First-principles data

DFT (r2SCAN) gives a film with its surfaces parallel to the (001) planes of lutetium vanadium oxide (LuVO4) (around 8 Å in thickness, indices relative to the ordered structure's axes, outermost O exchanged for Se) an average DOS within approximately ±0.2 eV of the Fermi level of 0.246 states/eV per atom, a near-EF spin polarization of 58.43 % and a highest spin moment of any atom of 0.860 μ_B.

N12-SX predicts that Sb substituting for Se in a sheet of Mg2SeI2 (1 in 7) has an ionization potential of 6.00 eV.

DFT (r2SCAN) predicts that a Ta atom occupying a Nb lattice site in NbW2Mo intermetallic [Fm-3m] (doped with 25% tantalum) has an a of 6.382 angstrom, an avg. dopant–NN distance (8 neighbors) of 2.766 angstrom and a ΔV/V (per-atom volumes) of -0.028 %.

r2SCAN+D3(BJ) gives the (110) surface plane of Zr3GeO [Cmcm] (10.1 Å thick film) a surface energy γ of 2.23 J m⁻².